Within r²SCAN+rVV10, Y6PTe3S2 in C2/m is found to have a second-order elastic constant C44 of 63.7 GPa, a second-order elastic constant C55 of 63.3 GPa, a second-order elastic constant C66 of 50.4 GPa, a second-order elastic constant C15 of -24.1 GPa, a second-order elastic constant C25 of 24.0 GPa and a second-order elastic constant C35 of 0.2 GPa. Na3Al(BO3)2 in P-3m1 was studied in r2SCAN meta-GGA, where its minimum B–O interatomic distance equals 1.37 Å, its minimum Al–O interatomic distance equals 1.92 Å and its minimum Na–O interatomic distance equals 2.31 Å. Li4CrF7 in F-43m was studied in r²SCAN+U, where its magnetic moment per atom equals 0.25 μB/atom. TeSe2O6 in R3 was studied in r²SCAN+rVV10, where its hole effective mass in the ab plane equals 0.44 mₑ and its effective hole mass along the crystallographic c axis equals 1.6 mₑ. Sr7Sb3O2 in I4/mmm was studied in r²SCAN+rVV10, where its compression modulus equals 47 GPa. Within r2SCAN meta-GGA, Ag2InAl in P4/mmm is found to have a mean atomic volume of 18.6 Å3/atom. Ba2PuZrO6 in Fm-3m was studied in r²SCAN+U, where its Ba 5p electron count per atom (filled states) equals 5.9, its occupied Ba 5p band center relative to the valence band maximum equals -12.19 eV, its Pu 6d electron count per atom (filled states) equals 1.5, its occupied Pu 6d band center relative to the valence band maximum equals -3.52 eV, its Pu 5f electron count per atom (filled states) equals 4.8 and its occupied Pu 5f band center relative to the valence band maximum equals -1.16 eV. Mn2Al9 in P2_1/c was studied in r2SCAN meta-GGA, where its minimum Mn–Al interatomic distance equals 2.40 Å. Fe3(BO3)F3 in P6_3/m was studied in r²SCAN+U, where its band gap pressure coefficient equals 13.8 meV/GPa, its calculated volume deformation potential of the band gap a_V equals -1.41 eV, its calculated direct-gap volume deformation potential a_V equals -1.34 eV, its fractional change in magnetic moment per fractional change in volume equals 0.03 and its modulus of hydrostatic compression equals 102 GPa. Ir4ZnAl3 in Pmmm was studied in r2SCAN meta-GGA, where its N(E_F) equals 0.14 per eV per atom. Within r2SCAN meta-GGA, Sc6Ge2Se3S in C2/m is found to have a second-order elastic constant C11 of 185 GPa, a second-order elastic constant C12 of 33.8 GPa, a second-order elastic constant C13 of 36.2 GPa, a second-order elastic constant C22 of 158 GPa, a second-order elastic constant C23 of 66.6 GPa and a second-order elastic constant C33 of 153 GPa. Within r²SCAN+U, Sr2WMoO6 in P2_1/c is found to have a band gap pressure coefficient of -8.8 meV/GPa, a calculated volume deformation potential of the band gap a_V of 1.50 eV, a calculated direct-gap volume deformation potential a_V of 1.39 eV, a fractional change in magnetic moment per fractional change in volume of 0.41 and a modulus of hydrostatic compression of 171 GPa. V4O3F9 in P1 was studied in r²SCAN+U, where its hull distance equals 3 meV atom⁻¹ and its crystallographic density D_x equals 3.52 g/cc. NiCr2GeO6 in R3 was studied in r²SCAN+U, where its mean Ni spin magnetic moment including the spin polarization it induces equals 2 μ_B. Nb3Au2N in P4_132 was studied in r2SCAN meta-GGA, where its calculated E_g^SOC equals 0.00 eV. Within r2SCAN meta-GGA, Ta2V3Si in P6_3/mmc is found to have a Ta 5d electron count per atom (filled states) of 4.1, an occupied Ta 5d band center relative to the Fermi level of -1.83 eV, a V 3d electron count per atom (filled states) of 4.0, an occupied V 3d band center relative to the Fermi level of -1.48 eV, a Si 3p electron count per atom (filled states) of 3.1 and an occupied Si 3p band center relative to the Fermi level of -3.67 eV. Tl2UTe2O8 in P-1 was studied in r2SCAN meta-GGA, where its ΔE(VB1–VB2) equals 0.12 eV. Within r2SCAN meta-GGA, RbKPbF6 in P-31c is found to have an effective mass of electrons of 1.30 mₑ. GaSnTe in R-3m was studied in r²SCAN+rVV10, where its second-order elastic constant C11 equals 64.2 GPa, its second-order elastic constant C12 equals 22.6 GPa, its second-order elastic constant C13 equals 13.4 GPa, its second-order elastic constant C33 equals 38.4 GPa, its second-order elastic constant C44 equals 11.6 GPa and its second-order elastic constant C14 equals -1.5 GPa. Ac2HgO4 in C2/m was studied in r2SCAN meta-GGA, where its hull distance equals 0.0 meV atom⁻¹, its E_coh equals 5.48 eV per atom, its crystallographic density D_x equals 8.72 g/cc and its energy of formation including the spin-orbit interaction equals -2.784 eV per atom. Within r2SCAN meta-GGA, NaTiSn(PO4)3 in R3c is found to have an average Bader volume of Na of 9.4 Å^3, an average Bader volume of Ti of 6.9 Å^3, an average Bader volume of Sn of 9.2 Å^3, an average Bader volume of P of 2.8 Å^3 and an average Bader volume of O of 16.4 Å^3. Within r2SCAN meta-GGA, ZrNi9Zn2 in R-3m is found to have a product of resistivity and electron mean free path along the least favourable axis of 14.6 ×10⁻¹⁶ Ω m² and a spin polarization P of the electric current of 24 %. Cr3Rh4Si in I4/mmm was studied in r2SCAN meta-GGA, where its mean atomic volume equals 13.4 Å3/atom. Within r2SCAN meta-GGA, TaIr4Al3 in P4/mmm is found to have an unscreened plasma energy of the conduction electrons of 5.74 eV, a solar absorptance at zero transmittance of 47 %, a visible light transmission (VLT) through a 10 nm film of 25 %, a spectral extent of optical hyperbolicity of 0.00 eV and an average interband ε₂ between 800 and 2500 nm of 12. Within r²SCAN+rVV10, C22H28N2O2S2 in C2 is found to have a N 2p electron count per atom (filled states) of 3.4, an occupied N 2p band center relative to the valence band maximum of -3.79 eV, a S 3p electron count per atom (filled states) of 3.9 and an occupied S 3p band center relative to the valence band maximum of -2.93 eV. Within r²SCAN+rVV10, chalcopyrite lithium indium telluride is found to have a band gap pressure coefficient of 88.9 meV/GPa, a calculated volume deformation potential of the band gap a_V of -2.47 eV, a calculated direct-gap volume deformation potential a_V of -2.47 eV and a modulus of hydrostatic compression of 27.8 GPa. Sc3PdGa3Si2 in P-62m was studied in r2SCAN meta-GGA, where its product of resistivity and electron mean free path along the least favourable axis equals 28.0 ×10⁻¹⁶ Ω m². TlCuTiTe3 in P2_1/m was studied in r²SCAN+rVV10, where its second-order elastic constant C11 equals 45.5 GPa, its second-order elastic constant C12 equals 20.2 GPa, its second-order elastic constant C13 equals 32.3 GPa, its second-order elastic constant C22 equals 79.3 GPa, its second-order elastic constant C23 equals 24.2 GPa and its second-order elastic constant C33 equals 58.5 GPa. Y4InGaO in Cmcm was studied in r2SCAN meta-GGA, where its mean atomic volume equals 24.2 Å3/atom. Within r2SCAN meta-GGA, Na2LiIrH6 in P-3m1 is found to have an average Bader volume of Na of 10.1 Å^3, an average Bader volume of Li of 3.6 Å^3, an average Bader volume of Ir of 21.1 Å^3 and an average Bader volume of H of 11.7 Å^3. Cu2ScTe3 in C2/m was studied in r²SCAN+rVV10, where its minimum Cu–Te interatomic distance equals 2.57 Å and its minimum Sc–Te interatomic distance equals 2.85 Å. Within r2SCAN meta-GGA, Ac2AlRhO6 in Fm-3m is found to have a minimum Al–O interatomic distance of 1.90 Å, a minimum Rh–O interatomic distance of 2.03 Å and a minimum Ac–O interatomic distance of 2.78 Å.